Calculated properties

CaO2 (space group I4/mmm) / r2SCAN+U ΔSCF, scaled to measurement / estimated energy of Eu²⁺'s lowest 4f-5d absorption 2.20 eV